Simulation summary

SrLa2Si2S2 (R-3m) was studied in r²SCAN, where its mass per unit volume equals 4.70 g cm⁻³, its formation energy with respect to competing phases equals -22 meV/atom, its E_coh equals 5.28 eV atom⁻¹ and its DOS(EF) equals 0.25 per eV per atom.
Within r²SCAN+U, FeYCaO4 (Cmc2_1) is found to have a mass per unit volume of 4.77 g cm⁻³ and a formation energy with respect to competing phases of 72 meV/atom.
Within r²SCAN, Ca3FeN3 (P63/m) is found to have a mass per unit volume of 3.28 g cm⁻³, a formation energy with respect to competing phases of -17 meV/atom and an E_coh of 4.54 eV atom⁻¹.
YBiFe6(BO3)8 (P2) was studied in r²SCAN+U, where its mass per unit volume equals 4.55 g cm⁻³ and its formation energy with respect to competing phases equals 15 meV/atom.
Within r²SCAN, AlZnPt2GeSi (Pnma) is found to have a mass per unit volume of 9.61 g cm⁻³, a formation energy with respect to competing phases of 37 meV/atom, an E_coh of 4.75 eV atom⁻¹ and a DOS(EF) of 0.33 per eV per atom.
Within r²SCAN+rVV10, SnCaTe2 (R-3m) is found to have a mass per unit volume of 5.31 g cm⁻³ and an E_coh of 3.72 eV atom⁻¹.
rock salt MgSe was studied in r²SCAN, where its mass per unit volume equals 4.18 g cm⁻³, its formation energy with respect to competing phases equals 11 meV/atom and its E_coh equals 3.58 eV atom⁻¹. In experiments on it, the density is 4.21 g/cm³ (rock salt). In experiments on MgSe (phase not stated), the cohesive energy is 662 kJ/mol, or 3.43 eV per atom (heats of formation).
Re3N (P-6m2) was studied in r²SCAN, where its mass per unit volume equals 19.46 g cm⁻³, its E_coh equals 6.96 eV atom⁻¹ and its DOS(EF) equals 0.418 per eV per atom.
Within r²SCAN+rVV10, C20H56Br (C2) is found to have a mass per unit volume of 0.81 g cm⁻³, a formation energy with respect to competing phases of 48 meV/atom, an E_coh of 3.90 eV atom⁻¹ and a DOS(EF) of 0.03 per eV per atom.
Within r²SCAN, Y2WMoB8 (Pmc21) is found to have a mass per unit volume of 7.11 g cm⁻³, a formation energy with respect to competing phases of -1 meV/atom and an E_coh of 6.60 eV atom⁻¹.
Within r²SCAN, Ta3C2S (R3m) is found to have a mass per unit volume of 13.23 g cm⁻³, a formation energy with respect to competing phases of 102 meV/atom, an E_coh of 7.77 eV atom⁻¹ and a DOS(EF) of 0.25 per eV per atom.
Be2Mn (Fd-3m) was studied in r²SCAN, where its mass per unit volume equals 4.30 g cm⁻³, its formation energy with respect to competing phases equals -119 meV/atom, its E_coh equals 3.85 eV atom⁻¹ and its DOS(EF) equals 0.19 per eV per atom. In experiments on Be2Mn (P63/mmc), the density is 4.494 g/cm³ (X-ray density).
Within r²SCAN, SnAlNb12Sb2 (Fm-3) is found to have a mass per unit volume of 8.55 g cm⁻³, an E_coh of 5.86 eV atom⁻¹ and a DOS(EF) of 1.287 per eV per atom.
kagome SnFe (P6/mmm) was studied in r²SCAN, where its mass per unit volume equals 7.89 g cm⁻³, its formation energy with respect to competing phases equals 69 meV/atom, its E_coh equals 3.89 eV atom⁻¹ and its DOS(EF) equals 0.45 per eV per atom.
Within r²SCAN, NiAs-type PtSb (P63/mmc) is found to have a mass per unit volume of 12.59 g cm⁻³, a formation energy with respect to competing phases of 12 meV/atom, an E_coh of 4.54 eV atom⁻¹ and a DOS(EF) of 0.45 per eV per atom.
alpha-AlLiO2 (R-3m) was studied in r²SCAN+rVV10, where its mass per unit volume equals 3.45 g cm⁻³, its formation energy with respect to competing phases equals -89 meV/atom and its E_coh equals 5.78 eV atom⁻¹. Experiment gives it a density of 3.41 g/cm³ (α).